Computed values

At the DFT-r2SCAN level, monoclinic Sc₆AlInN₈ (space group #8) (remark: doubtful: it includes the strain energy of another functional's geometry) shows a ΔE_mix vs. C2/m Sc₃InN₄ and C2/m Sc₃AlN₄ of 0.038 meV/atom.